First-principles data

Formula; Space group; Functional; Result
AlZn2Au4Ag; No. 166; DFT (r2SCAN); ρλ along the worst axis 11.1 ×10⁻¹⁶ Ω m²
elpasolite Cs2NaBiF6; Fm-3m; DFT (r2SCAN); energy separation between the two highest valence bands 1.79 eV
AlAu5Ag2; No. 55; DFT (r2SCAN); ⟨ε_2^inter⟩ (800–2500 nm) 41
Rh14FeSc; No. 123; DFT (r2SCAN); net magnetic moment μ 0.00 μB/atom